Calculated properties

According to r²SCAN+rVV10, AuS2O6F2 in P-1 has a mean Bader atomic volume of gold of 19.2 Å³, a mean Bader atomic volume of sulfur of 3.7 Å³, a mean Bader atomic volume of oxygen of 15.6 Å³ and a mean Bader atomic volume of fluorine of 14.6 Å³.
According to r2SCAN meta-GGA, hexagonal Mg$_{3}$Ru$_{2}$ZnSn$_{3}$ in P$\bar{6}$2m has a mean Bader atomic volume of magnesium of 5.9 Å³, a mean Bader atomic volume of ruthenium of 23.3 Å³, a mean Bader atomic volume of zinc of 24.4 Å³ and a mean Bader atomic volume of tin of 23.9 Å³.
According to r²SCAN+U, KAgPu2Cl8 in P2/m has a mean Bader atomic volume of potassium of 21.0 Å³, a mean Bader atomic volume of silver of 20.8 Å³, a mean Bader atomic volume of plutonium of 21.1 Å³ and a mean Bader atomic volume of chlorine of 34.5 Å³.
According to r2SCAN meta-GGA, hexagonal La$_{6}$In$_{2}$Ge in P$\bar{6}$2m has a mean Bader atomic volume of lanthanum of 30.1 Å³, a mean Bader atomic volume of indium of 42.1 Å³ and a mean Bader atomic volume of germanium of 35.4 Å³.
According to r2SCAN meta-GGA, orthorhombic MgAu$_{11}$ in Cmmm has a mean Bader atomic volume of magnesium of 5.5 Å³ and a mean Bader atomic volume of gold of 18.5 Å³.
According to r2SCAN meta-GGA, PtS2 in Pnma has a mean Bader atomic volume of platinum of 16.0 Å³ and a mean Bader atomic volume of sulfur of 20.0 Å³.
At the r²SCAN+rVV10 level, FrAuSiS3 in C2/m shows a mean Bader atomic volume of francium of 42.8 Å³, a mean Bader atomic volume of gold of 30.7 Å³, a mean Bader atomic volume of silicon of 5.7 Å³ and a mean Bader atomic volume of sulfur of 30.8 Å³.
According to r2SCAN meta-GGA, Fe4Ni3Pd in Pmma has a mean Bader atomic volume of iron of 10.8 Å³, a mean Bader atomic volume of nickel of 12.0 Å³ and a mean Bader atomic volume of palladium of 15.7 Å³.
According to r²SCAN+rVV10, CsS3 in P-1 has a mean Bader atomic volume of cesium of 37.2 Å³ and a mean Bader atomic volume of sulfur of 28.9 Å³.
At the r2SCAN meta-GGA level, orthorhombic VZn$_{2}$ in Cmcm shows a mean Bader atomic volume of vanadium of 12.4 Å³ and a mean Bader atomic volume of zinc of 14.7 Å³.
According to r2SCAN meta-GGA, tetragonal MgCo$_{4}$Zn$_{8}$ in I4/mmm has a mean Bader atomic volume of magnesium of 6.3 Å³, a mean Bader atomic volume of cobalt of 13.4 Å³ and a mean Bader atomic volume of zinc of 14.7 Å³.
At the r2SCAN meta-GGA level, PdAuGa4 in I41/amd shows a mean Bader atomic volume of palladium of 20.6 Å³, a mean Bader atomic volume of gold of 24.4 Å³ and a mean Bader atomic volume of gallium of 15.9 Å³.
According to r2SCAN meta-GGA, rhombohedral mercury titanate in R$\bar{3}$c has a mean Bader atomic volume of mercury of 16.4 Å³, a mean Bader atomic volume of titanium of 6.8 Å³ and a mean Bader atomic volume of oxygen of 11.3 Å³.
According to r2SCAN meta-GGA, monoclinic MgPd$_{8}$P$_{2}$ in C2/m has a mean Bader atomic volume of magnesium of 5.6 Å³, a mean Bader atomic volume of palladium of 17.0 Å³ and a mean Bader atomic volume of phosphorus of 11.8 Å³.
According to r²SCAN+U+rVV10, monoclinic PbMn$_{2}$Br$_{6}$ in C2/m has a mean Bader atomic volume of lead of 24.9 Å³, a mean Bader atomic volume of manganese of 12.5 Å³ and a mean Bader atomic volume of bromine of 36.1 Å³.
According to r2SCAN meta-GGA, Pd5Bi2Sb2 in C2/m has a mean Bader atomic volume of palladium of 18.5 Å³, a mean Bader atomic volume of bismuth of 23.3 Å³ and a mean Bader atomic volume of antimony of 19.8 Å³.
At the r2SCAN meta-GGA level, HfPt6Sb in P4/mmm shows a mean Bader atomic volume of hafnium of 11.2 Å³, a mean Bader atomic volume of platinum of 17.4 Å³ and a mean Bader atomic volume of antimony of 15.8 Å³.
According to r2SCAN meta-GGA, CaGd2O4 in Fd-3m has a mean Bader atomic volume of calcium of 14.7 Å³, a mean Bader atomic volume of gadolinium of 14.7 Å³ and a mean Bader atomic volume of oxygen of 17.8 Å³.
At the r2SCAN meta-GGA level, Ni2IrSi in Fmmm shows a mean Bader atomic volume of nickel of 10.2 Å³, a mean Bader atomic volume of iridium of 17.0 Å³ and a mean Bader atomic volume of silicon of 9.2 Å³.
According to r²SCAN+rVV10, CaLaSe2 in I41/amd has a mean Bader atomic volume of calcium of 14.1 Å³, a mean Bader atomic volume of lanthanum of 23.2 Å³ and a mean Bader atomic volume of selenium of 35.4 Å³.
According to r²SCAN+U, trigonal BiMnSbO$_{6}$ in P$\bar{3}$1c has a mean Bader atomic volume of bismuth of 17.7 Å³, a mean Bader atomic volume of manganese of 6.7 Å³, a mean Bader atomic volume of antimony of 9.0 Å³ and a mean Bader atomic volume of oxygen of 13.4 Å³.
According to r²SCAN+rVV10, trigonal Cs$_{3}$AgPb$_{2}$Br$_{9}$ in P$\bar{3}$m1 has a mean Bader atomic volume of cesium of 42.1 Å³, a mean Bader atomic volume of silver of 17.8 Å³, a mean Bader atomic volume of lead of 22.7 Å³ and a mean Bader atomic volume of bromine of 39.8 Å³.
According to r2SCAN meta-GGA, orthorhombic Ca$_{3}$MnN$_{3}$ in Cmcm has a mean Bader atomic volume of calcium of 12.9 Å³, a mean Bader atomic volume of manganese of 15.5 Å³ and a mean Bader atomic volume of nitrogen of 17.4 Å³.
According to r2SCAN meta-GGA, monoclinic ZrRuZn$_{11}$ in C2/m has a mean Bader atomic volume of zirconium of 16.4 Å³, a mean Bader atomic volume of ruthenium of 18.0 Å³ and a mean Bader atomic volume of zinc of 14.3 Å³.